Formula; Symmetry; Method; Result
Sc5RuAu4; P4/mmm, no. 123; DFT (r2SCAN); "ħω_p (intraband, unscreened) 5.18 eV; minimum Drude plasma frequency over polarization directions 5.12 eV; first (lowest) plasmon energy 12.13 eV; −ε_1/ε_2 at 633 nm 0.16; solar-weighted absorptance of an optically thick sample 42 %; visible light transmittance of a 10 nm film 45 %"
Ta4Nb5Mo; P4/mmm, no. 123; DFT (r2SCAN); "ħω_p (intraband, unscreened) 7.68 eV; minimum Drude plasma frequency over polarization directions 6.61 eV; first (lowest) plasmon energy 13.87 eV; −ε_1/ε_2 at 633 nm 0.08; solar-weighted absorptance of an optically thick sample 32 %; visible light transmittance of a 10 nm film 25 %"
Mg3Cu; Pnma; DFT (r2SCAN); "ħω_p (intraband, unscreened) 5.44 eV; minimum Drude plasma frequency over polarization directions 4.71 eV; first (lowest) plasmon energy 11.03 eV; −ε_1/ε_2 at 633 nm 2.0; solar-weighted absorptance of an optically thick sample 16 %; visible light transmittance of a 10 nm film 24 %"
Ru4AgGa5; P4/mmm, no. 123; DFT (r2SCAN); "ħω_p (intraband, unscreened) 5.30 eV; minimum Drude plasma frequency over polarization directions 3.42 eV; first (lowest) plasmon energy 19.25 eV; solar-weighted absorptance of an optically thick sample 44 %; visible light transmittance of a 10 nm film 34 %; bandwidth of hyperbolic dispersion 0.00 eV"
LaRhPtGe2; P4/nmm; DFT (r2SCAN); "ħω_p (intraband, unscreened) 3.89 eV; minimum Drude plasma frequency over polarization directions 1.53 eV; first (lowest) plasmon energy 13.77 eV; solar-weighted absorptance of an optically thick sample 44 %; visible light transmittance of a 10 nm film 29 %; bandwidth of hyperbolic dispersion 0.00 eV"
Ba2Mg4AgGe3; P-4m2; DFT (r2SCAN); "ħω_p (intraband, unscreened) 3.05 eV; minimum Drude plasma frequency over polarization directions 1.36 eV; first (lowest) plasmon energy 11.37 eV; solar-weighted absorptance of an optically thick sample 52 %; visible light transmittance of a 10 nm film 34 %; bandwidth of hyperbolic dispersion 0.20 eV"
ScZr2NiAu2Al3; Amm2, no. 38; DFT (r2SCAN); "ħω_p (intraband, unscreened) 2.79 eV; minimum Drude plasma frequency over polarization directions 2.02 eV; first (lowest) plasmon energy 15.35 eV; solar-weighted absorptance of an optically thick sample 43 %; visible light transmittance of a 10 nm film 23 %; bandwidth of hyperbolic dispersion 0.00 eV"
PtAuGa4; P4/mmm, no. 123; DFT (r2SCAN); "ħω_p (intraband, unscreened) 7.71 eV; minimum Drude plasma frequency over polarization directions 7.48 eV; first (lowest) plasmon energy 14.94 eV; −ε_1/ε_2 at 633 nm 1.2; solar-weighted absorptance of an optically thick sample 26 %; visible light transmittance of a 10 nm film 38 %"